First-principles data

Q: What does r2SCAN ΔSCF give for an In atom (with a share of the trapped electrons; neighbours O at 2.11, 2.17 and 2.20 Å; nearest metal In at 2.98 Å; 2.42 Å from the defect) at interstitial H (charge -1; as a hydroxyl; nearest metals Zn at 2.2 Å, In at 2.4 Å, In at 2.6 Å, In at 2.8 Å and Ga at 3.3 Å) in amorphous In-Ga-Zn oxide (In:Ga:Zn = 2:3:1) (remark: not checked against measurements; a learned potential made the glass; metals trap two of the electrons, and in HSE06 such forms are almost never as stable as charge +1; without the cell's charged background, about 0.2 eV higher per unit of positive charge)?
A: The ΔBE(In 3d) relative to the In mean in the defect-free film is -0.26 eV.

Q: What does r2SCAN ΔSCF give for an In atom (with a share of the trapped electrons; neighbours O at 2.10, 2.13, 2.21 and 2.22 Å; nearest metal Zn at 3.00 Å; 1.62 Å from the defect) at an O vacancy (charge 0; the missing O was bonded to 2 In and 2 Zn; nearest metals In at 1.6 Å, In at 1.8 Å, Zn at 2.3 Å, Zn at 2.5 Å and Zn at 3.2 Å) in amorphous In-Ga-Zn-O (In:Ga:Zn = 3:1:1) (remark: not checked against measurements; a learned potential made the glass; includes a lasting rearrangement of the glass)?
A: The ΔBE(In 3d) relative to the In mean in the defect-free film is -0.40 eV.

Task: estimate the HSE06 ΔSCF on r2SCAN geometries result for a substitutional rhodium impurity at the indium site in InP (charge +2, atom: In with 4 P at 2.55 to 2.65 Å, 4.1 Å from the defect) (remark: such values missed their lab check, which had only other elements; one k-point can split like atoms by about 0.3 eV).
Answer: ΔE$_B$(In 3d) relative to the perfect crystal 0.44 eV

Task: estimate the HSE06 ΔSCF on r2SCAN geometries result for an In atom (neighbours O at 2.05, 2.05, 2.06 and 2.18 Å; nearest metal In at 3.16 Å; 2.43 Å from the defect) at an O vacancy (charge +2; the missing O was bonded to 4 In; nearest metals In at 2.4 Å, In at 2.4 Å, In at 2.5 Å, In at 2.6 Å and Zn at 3.7 Å) in amorphous indium-zinc oxide (5:1 In:Zn) (remark: not checked against measurements; a learned potential made the glass; without the cell's charged background, about 0.2 eV higher per unit of positive charge).
Answer: ΔBE(In 3d) relative to the In mean in the defect-free film 0.82 eV

Task: estimate the HSE06 ΔSCF on r2SCAN geometries result for an In atom (neighbours O at 2.11, 2.16, 2.17 and 2.21 Å; H at 1.77 Å; nearest metal Zn at 2.98 Å; 1.77 Å from the defect) at an O vacancy holding two H (charge 0; as two H on metals; the missing O was bonded to 1 In and 2 Zn; nearest metals Zn at 1.9 Å, In at 2.1 Å, Zn at 2.1 Å, Zn at 2.8 Å and Zn at 3.0 Å) in amorphous In-Ga-Zn-O (In:Ga:Zn = 5:1:6) (remark: not checked against measurements; a learned potential made the glass; includes a lasting rearrangement of the glass).
Answer: ΔBE(In 3d) relative to the In mean in the defect-free film -0.04 eV

Q: What does PBEsol ΔSCF on HSE06 geometries give for an In atom (bonded to 5 O at 2.07 to 2.43 Å; 2.5 Å from the defect's centre; 3.1 Å into the amorphous In2O3 from the interface) at an O vacancy (charge +2; 1.3 Å into the amorphous In2O3 from the interface) in a stack of amorphous HfO$_2$ on an amorphous In$_2$O$_3$ substrate (remark: atoms' shifts narrowly missed their lab check; one small model of the interface; includes a wider rearrangement of the stack)?
A: The core-level shift (CLS) of In 3d from its mean binding energy inside the pristine (defect-free) amorphous In$_2$O$_3$ is 0.51 eV, the initial-state contribution to the In 3d core-level shift relative to the mean line position inside defect-free amorphous In$_2$O$_3$ is 0.56 eV and the final-state term in ΔE$_B$(In 3d), taking the interior mean of the defect-free amorphous In$_2$O$_3$ as zero is -0.05 eV.

Task: estimate the r2SCAN ΔSCF result for a defect pair of a substitutional indium impurity at the zinc site and a selenium vacancy in ZnSe (charge +1, atom: In with 3 Se at 2.83 to 2.84 Å and 3 Zn at 3.55 to 3.62 Å, part of the defect) (remark: such values missed their lab check, which had only other elements).
Answer: In 3d core-level binding energy shift relative to substitutional In on the Zn site in charge state +1 -0.74 eV, initial-state term of ΔE$_B$(In 3d) (reference: In on the Zn site, defect charge +1) -0.80 eV and final-state contribution to the In 3d core-level shift relative to In on the Zn site in charge state +1 0.06 eV

Task: estimate the PBEsol ΔSCF on r2SCAN geometries result for a defect pair of a substitutional indium impurity at the gallium site and interstitial hydrogen in GaN (charge -1, atom: In with 1 H at 1.93 Å and 4 N at 2.14 to 2.15 Å, part of the defect) (remark: such values missed their lab check, which had only other elements).
Answer: In 3d core-level binding energy shift relative to substitutional In on the Ga site in charge state 0 -0.77 eV

Q: What does LAK ΔSCF on r2SCAN geometries give for an In atom (with a share of the trapped electrons; neighbours O at 2.10, 2.20, 2.24 and 2.26 Å; nearest metal In at 2.75 Å; 2.78 Å from the defect) at an O vacancy holding one H (charge -1; as H on metal; the missing O was bonded to 4 In; nearest metals In at 2.0 Å, In at 2.4 Å, Zn at 2.6 Å, In at 2.8 Å and In at 2.8 Å) in amorphous In-Ga-Zn-O (In:Ga:Zn = 10:1:1) (remark: not checked against measurements; a learned potential made the glass; it may ionize in a larger cell; metals trap two of the electrons, and in HSE06 such forms are almost never as stable as charge +1; includes a lasting rearrangement of the glass; without the cell's charged background, about 0.2 eV higher per unit of positive charge)?
A: The ΔBE(In 3d) relative to the In mean in the defect-free film is -0.21 eV.

Task: estimate the r2SCAN ΔSCF on HSE06 geometries result for an In atom (bonded to 5 O at 2.04 to 2.32 Å; 3.2 Å from the defect's centre; 0.9 Å into the amorphous InGaZnO4 from the interface) at an O vacancy with added N (charge +4; spin moment 1 μB; 3.4 Å into the amorphous InGaZnO4 from the interface) in a stack of amorphous Al2O3 on amorphous InGaZnO4 (remark: atoms' shifts narrowly missed their lab check; one small model of the interface; the mean of any spin-split line; includes a wider rearrangement of the stack; an unsure alignment; atoms move off their sites; the defect has rebonded away from its first site).
Answer: core-level shift (CLS) of In 3d from its mean binding energy inside the pristine (defect-free) amorphous InGaZnO$_4$ 1.23 eV

Q: What does LAK ΔSCF on r2SCAN geometries give for an In atom (with a share of the trapped electrons; neighbours O at 2.15, 2.25, 2.27, 2.42 and 2.46 Å; nearest metal Ga at 2.98 Å; 1.86 Å from the defect) at an O vacancy (charge 0; the missing O was bonded to 2 In and 1 Ga; nearest metals In at 1.7 Å, In at 1.9 Å, Ga at 2.6 Å, Ga at 3.1 Å and Ga at 3.4 Å) in amorphous In-Ga-Zn-O (In:Ga:Zn = 3:2:1) (remark: not checked against measurements; a learned potential made the glass)?
A: The ΔBE(In 3d) relative to the In mean in the defect-free film is -0.40 eV.

Task: estimate the r2SCAN ΔSCF result for an In atom (with a share of the trapped electrons; neighbours O at 2.07, 2.16, 2.26, 2.37 and 2.39 Å; nearest metal In at 2.94 Å; 6.71 Å from the defect) at an O vacancy holding one H (charge -1; as H on metal; the missing O was bonded to 3 In and 1 Zn; nearest metals In at 1.8 Å, In at 2.3 Å, Zn at 2.7 Å, In at 3.7 Å and In at 3.8 Å) in amorphous In-Zn oxide (In:Zn = 2:1) (remark: not checked against measurements; a learned potential made the glass; it may ionize in a larger cell; metals trap two of the electrons, and in HSE06 such forms are almost never as stable as charge +1; without the cell's charged background, about 0.2 eV higher per unit of positive charge).
Answer: ΔBE(In 3d) relative to the In mean in the defect-free film -0.43 eV